First-principles data

1. ZnEt2 adsorbed on amorphous Al2O3 with 7.2 OH per nm², coverage 0.45 per nm², intact: rev-vdW-DF2//r2SCAN+rVV10 (remark: not checked against measurements; one small patch, and a learned potential made the glass; the surface is metastable, as it has a lower form; at best metastable, as a reacted form is lower in r2SCAN+rVV10) adsorbate binding energy E_b (more negative = stronger binding) -0.81 eV
2. Ir(EtCp)(cod) adsorbed on Ir(111), cod: 1,5-cyclooctadiene: r2SCAN+rVV10//rev-vdW-DF2 (remark: the same calculation in rev-vdW-DF2 missed its lab check) adsorption energy ΔE_ads (exothermic negative) -1.66 eV, E_f [reference phases: Ir(s), CH4(g), H2(g)] 15.62 eV
3. H2O/Si(111):F, with each top-layer Si bonded to a single F, coverage 0.87 per nm², intact: RPA+rSE@PBEsol//r2SCAN+rVV10 (remark: not checked against measurements; an idealized termination) adsorbate binding energy E_b (more negative = stronger binding) -0.26 eV
4. O2(ads) on clean Ni(111), coverage 1.20 per nm², intact: RPBE (remark: the same calculation in r2SCAN+rVV10 missed its lab check; at best metastable, as a reacted form is lower in r2SCAN+rVV10) adsorbate binding energy E_b (more negative = stronger binding) -1.01 eV
5. Co/Si-terminated CoSi2(110) with adsorbed CH3: optB88-vdW//rev-vdW-DF2 (remark: the same calculation in rev-vdW-DF2 missed its lab check) adsorption energy ΔE_ads (exothermic negative) -2.28 eV, formation energy referenced to gas-phase CH4 and H2 0.13 eV
6. Zr(NEtMe)4 adsorbed on bare Cu2O(111), coverage 0.81 per nm², intact: r2SCAN+rVV10 (remark: not checked against measurements; the surface is metastable, as it has a lower form) adsorbate binding energy E_b (more negative = stronger binding) -3.37 eV
7. atomic F adsorbed on fluorinated anatase TiO2(001), with 4.7 terminal F per nm², coverage 0.78 per nm²: ωB97M-V//r2SCAN+rVV10 (remark: not checked against measurements; distant slab atoms move, so it may depend on the cell's size; the real surface's reconstruction is left out) adsorbate binding energy E_b (more negative = stronger binding) -1.78 eV, adsorption energy per half F2 molecule consumed, free F2 as reference -0.97 eV
8. SiH3(NiPr2) adsorbed on β-Si3N4(0001) carrying 6.0 F atoms and 6.0 NH groups per square nanometre, coverage 0.67 per nm², intact: ωB97M-V//r2SCAN+rVV10 (remark: not checked against measurements) adsorbate binding energy E_b (more negative = stronger binding) -0.63 eV
9. MoF6 adsorbed on Mo(110), with half a layer of O in threefold hollows (2×1), coverage 0.89 per nm², intact: r2SCAN+rVV10 (remark: not checked against measurements; partly dissociated, with a bond stretched by over 18%; at best metastable, as a reacted form is lower in r2SCAN+rVV10; a bond of the surface opens) adsorbate binding energy E_b (more negative = stronger binding) -2.15 eV
10. hexafluorobutadiene adsorbed on bare Si0.5Ge0.5(100), with buckled dimers (p(2×2)), coverage 0.82 per nm², intact: r2SCAN+rVV10 (remark: this method missed its lab check; one random arrangement of the alloy) adsorbate binding energy E_b (more negative = stronger binding) -2.62 eV
11. CoCp(CO)2 adsorbed on bare monoclinic HfO2(-111), coverage 0.76 per nm², intact: rev-vdW-DF2//r2SCAN+rVV10 (remark: not checked against measurements) adsorbate binding energy E_b (more negative = stronger binding) -1.16 eV
12. RuO3 on Al-terminated RuAl(100): optB88-vdW//rev-vdW-DF2 (remark: the same calculation in rev-vdW-DF2 missed its lab check) adsorption energy ΔE_ads (exothermic negative) -6.79 eV, E_f [reference phases: Ru(s), H2O(g), H2(g)] -1.03 eV
13. ZrI3 adsorbed on Si-terminated ZrSi2(021) (axes c < a < b): optB88-vdW//rev-vdW-DF2 (remark: the same calculation in rev-vdW-DF2 missed its lab check) adsorption energy ΔE_ads (exothermic negative) -3.92 eV, E_f [reference phases: Zr(s), HI(g), H2(g)] -6.51 eV
14. atomic Cl adsorbed on amorphous SiO2 with 2.1 OSiMe3 and 2.1 OH per nm², coverage 0.69 per nm²: ωB97M-V//r2SCAN+rVV10 (remark: not checked against measurements; distant slab atoms move, so it may depend on the cell's size; one small patch, and a learned potential made the glass; the surface is metastable, as it has a lower form; at best metastable, as a reacted form is lower in r2SCAN+rVV10) adsorbate binding energy E_b (more negative = stronger binding) -0.17 eV, adsorption energy per half Cl2 molecule consumed, free Cl2 as reference 1.08 eV
15. CH3CH(CH3)OH on Rh(111) with 3.0 preadsorbed PF3 per nm², 1.01 nm² cell: rev-vdW-DF2 (remark: this method missed its lab check on clean surfaces) adsorption energy ΔE_ads (exothermic negative) -0.99 eV, change in E_ads with respect to the pristine surface (positive = less strongly bound) -0.17 eV
16. PH3 adsorbate on a hydroxylated In2O3(111) surface (bixbyite structure) with a bridging OH coverage of 3.4 per nm², coverage 0.56 per nm², intact: ωB97M-V//r2SCAN+rVV10 (remark: not checked against measurements) adsorbate binding energy E_b (more negative = stronger binding) -0.58 eV